HSE03 predicts that Cu$_{8}$V [#139] (remark: not the ground state) has a density of states within about 0.4 eV of the Fermi level of 0.303 states/eV per atom, a spin polarisation near the Fermi level of 7.35 % and a largest spin moment on one atom of 2.349 μB.
PBEsol predicts that neutral N in an interstitial position in Ni$_{2}$RuSc$_{5}$ [#140] (32-atom cell) has a density of states within about 0.4 eV of the Fermi level of 0.888 states/eV per atom.
r2SCAN gives a substitutional Cr atom in bcc Au (6.25% Cr) a density of states within about 0.4 eV of the Fermi level of 0.313 states/eV per atom, a spin polarisation near the Fermi level of 20.04 %, a net spin moment of the cell of 4.27 μB and a largest spin moment on one atom of 3.934 μB.
r2SCAN predicts that the neutral Bi vacancy in BiZr$_{2}$O$_{2}$ [#139] (25-atom cell) has a density of states within about 0.4 eV of the Fermi level of 0.386 states/eV per atom.